Simulation summary

According to r2SCAN+rVV10, MnAuF9 (manganese gold fluoride) [P-3, trigonal] (remark: the magnetic order is undecided) has a largest atomic moment of 2.25 μB, a magnetisation of 0.00 T and a lead of parallel spins over the best other order of -0.3 meV per magnetic atom.
At the r²SCAN level, Cr2Ti6N8Te [Cmmm] shows a largest atomic moment of 2.84 μB, a magnetisation of 0.00 T, a size of the spin polarisation at Fermi level of 0.00 % and a lead of parallel spins over the best other order of -21 meV per magnetic atom.
At the r²SCAN level, Sc9Co3Ga4 [Pm-3m] shows a largest atomic moment of 1.76 μB, a magnetisation of 0.05 T, a size of the spin polarisation at Fermi level of 60 % and a lead of parallel spins over the best other order of -26 meV per magnetic atom.
According to r2SCAN0, Sr8Ca7CrO16 (strontium calcium chromium oxide) [P-1, triclinic] has a largest atomic moment of 3.23 μB, a magnetisation of 0.10 T and a lead of parallel spins over the best other order of 0.0 meV per magnetic atom.
At the r²SCAN level, Fe5AsTe3 [P4mm] shows a largest atomic moment of 2.90 μB, a magnetisation of 0.00 T, a size of the spin polarisation at Fermi level of 0.00 % and a lead of parallel spins over the best other order of -68 meV per magnetic atom.
At the r²SCAN level, CsCo20As6 (cesium cobalt arsenide) [Cmmm, orthorhombic] (remark: the magnetic order is undecided) shows a largest atomic moment of 2.00 μB, a magnetisation of 0.85 T, a size of the spin polarisation at Fermi level of 35 % and a lead of parallel spins over the best other order of 0.0 meV per magnetic atom.
At the r²SCAN level, Mn5Si2 (manganese silicide) [Ibam, orthorhombic] shows a largest atomic moment of 3.43 μB, a magnetisation of 0.11 T, a size of the spin polarisation at Fermi level of 39 % and a lead of parallel spins over the best other order of -119 meV per magnetic atom.
According to r2SCAN+rVV10, Gd2BaKONI4 [C2/m, monoclinic] has a largest atomic moment of 6.83 μB, a magnetisation of 0.00 T and a lead of parallel spins over the best other order of -9 meV per magnetic atom.
At the r²SCAN level, W3CrTc8Si4 (tungsten chromium technetium silicide) [Pm-3m, cubic] shows a largest atomic moment of 2.16 μB, a magnetisation of 0.00 T, a size of the spin polarisation at Fermi level of 0.00 % and a lead of parallel spins over the best other order of -68 meV per magnetic atom.
At the r²SCAN level, Co4SiSb2 [P63/mmc] shows a largest atomic moment of 1.53 μB, a magnetisation of 0.00 T, a size of the spin polarisation at Fermi level of 0.00 % and a lead of parallel spins over the best other order of -15 meV per magnetic atom.
According to r2SCAN0, Zr7Sr16SbO32 [P-1, triclinic] has a largest atomic moment of 0.17 μB and a magnetisation of 0.01 T.
Experimentally, ZnFe2O4 (Fd-3m) has an ordered moment of 4 μB (for Fe, 4.2 K). Experimentally, ZnFe2O4 (spinel, Fd-3m) has a saturation magnetisation of 0.088 T (film, nanostructure, sputtered, annealed 500 C in air, nanocrystalline, residual cation disorder, field in plane). At the PBEsol level, ZFO [Fd-3m, cubic] shows a largest atomic moment of 0.89 μB, a magnetisation of 0.36 T, a size of the spin polarisation at Fermi level of 100 % and a lead of parallel spins over the best other order of 7 meV per magnetic atom.
At the r²SCAN level, Sc3TiC2 [P63/mmc] (remark: the magnetic order is undecided) shows a largest atomic moment of 0.61 μB, a magnetisation of 0.08 T, a size of the spin polarisation at Fermi level of 6 % and a lead of parallel spins over the best other order of 0.8 meV per magnetic atom.
According to r²SCAN, Cs3Ta8Te4Se6S6 [P-6m2] (remark: the magnetic order is undecided) has a largest atomic moment of 0.16 μB, a magnetisation of 0.00 T, a size of the spin polarisation at Fermi level of 0.00 % and a lead of parallel spins over the best other order of -2 meV per magnetic atom.
According to r²SCAN, YCu3Ti4O12 (yttrium copper titanium oxide) [Im-3, cubic] (remark: the magnetic order is undecided) has a largest atomic moment of 0.49 μB, a magnetisation of 0.11 T, a size of the spin polarisation at Fermi level of 100 % and a lead of parallel spins over the best other order of 2 meV per magnetic atom.
According to r²SCAN, Ni8OSe15 [Cm, monoclinic] (remark: the magnetic order is undecided) has a largest atomic moment of 1.29 μB and a magnetisation of 0.00 T.